When aqueous [Mn(C4H4O6)(H2O)3] (octahedral, sextet, ligand bound by 1 alcohol OH and 2 carboxyl O, protonated at alcohol O and coordinated alcohol O; ligand, in any protonation state: L-tartrate) is calculated with ωB97M-V/SMD//B3LYP-D4 with no outer waters, the lowest Wiberg bond order from Mn to the ligand's carboxyl O is 0.18, the highest Wiberg bond order from Mn to the ligand's carboxyl O is 0.19, the Wiberg bond order from Mn to the ligand's alcohol OH is 0.12, the lowest Wiberg bond order from Mn to water is 0.14 and the highest Wiberg bond order from Mn to water is 0.15.